With vdW-DF-cx, we obtain for titanium aluminum oxide (Ti₆Al₂O) (Fm3̄m, cubic) (remark: doubtful: it includes the strain energy of another functional's geometry) a formation enthalpy of -0.94 eV per atom. Calculations on scandium lead telluride (Sc₄PbTe₃) (Pm3̄m, cubic) with r²SCAN+SOC yield a N(E) within ~0.2 eV of E_F of 0.482 states/eV per atom. With rSCAN, we obtain for FeCuLuBaO₅ (P4mm, tetragonal) (remark: not the ground state) a calculated bandgap of 0.00 eV. With TPSS, we obtain for chromium carbide (Cr₃C₂) (Cmcm, orthorhombic) (+1.2% uniaxial strain along [010]) a N(E) within ~0.2 eV of E_F of 0.723 states/eV per atom. With DFT (r2SCAN), we obtain for intermetallic AlMo₅W₃ (Imm2, orthorhombic) a density ρ of 12.48 g cm⁻³, an average nearest-neighbor distance of 2.697 Å, a lattice parameter a of 3.145 Å, a lattice constant b of 9.467 Å, a c of 9.460 Å and a mean bond length between the Al site and its 8 nearest neighbours of 2.758 Å. Calculations on Sc₄InC₂Pb (P6̄m2, hexagonal) with hybrid DFT (HSE06) (remark: without LO-TO splitting) yield a highest-frequency Γ mode without LO–TO splitting of 572 cm^-1. With DFT (PBEsol), we obtain for intermetallic TiIr (P4/mmm, tetragonal) (+0.8% uniaxial strain along [110]) a N(E) within ~0.2 eV of E_F of 0.978 states/eV per atom, a Fermi velocity averaged over the Fermi surface of 4.285 10⁵ m/s, a strain energy per atom of 0.489 meV/atom and an applied uniaxial stress (σ > 0 for tension) of 1.555 GPa. Calculations on InSeBr (P3m1, trigonal) with r²SCAN+D3(BJ) yield a formation enthalpy of -0.93 eV per atom. With hybrid DFT (HSE06), we obtain for cobalt boride (Co₂B) (I4/mcm, tetragonal) (+2.4% biaxial strain in the (001) plane) a calculated bandgap of 0.00 eV. In the lab, unstrained Co2B (I4/mcm) shows a band gap of 0 eV (a metal, no gap). Calculations on C22H15Br2O6P (P1) with MGGAC yield a reciprocal of the direction-averaged inverse hole effective mass of 3.296 m0. With PET-OMat-S (machine-learned potential), we obtain for InGa3SbAs3 (P1) an average volume per atom of 26.8 Å^3/atom. Calculations on CoK₅SeO₂ (P4/mmm, tetragonal) with MS-PBEl yield an average volume per atom of 29.0 Å^3/atom. Calculations on ordered In₀.₈Al₀.₂P₀.₂As₀.₈ (Cm, monoclinic) (+1% biaxial strain in the (001) plane) with DFT-LDA yield a calculated bandgap of 0.00 eV. Calculations on intermetallic Fe₂Co₇Pt₃ (Cm, monoclinic) (-3% biaxial strain in the (001) plane) with hybrid DFT (HSE06) yield a calculated bandgap of 0.00 eV. Calculations on intermetallic ZrIrAl (P6̄2m, hexagonal) with DFT (PBEsol) yield a lowest zone-center optical phonon frequency (negative if imaginary) of 102.5 cm^-1. Calculations on intermetallic Mn₃Co₂Pt₃Ni₄ (P2/m, monoclinic) (+1.12% shear strain between [100] and [010]) with PET-OMat-S (machine-learned potential) yield a strain energy per atom of 0.519 meV/atom and a shear stress component of 1.155 GPa.